Formula, Space group, Case, Functional, Result
CaLa4Zn5, P4/mmm, "(110) surface, 7.8 Å film", PBEsol, work function 3.19 eV
YGa₆AlN₈ (yttrium gallium aluminum nitride), P4̄2m, "neutral V(N) (next to 3 Ga and 1 Y), supercell size: 32 atoms", r²SCAN, mean outward shift of the defect site's first shell of neighbours -0.055 Å; largest shift of a host atom 0.245 Å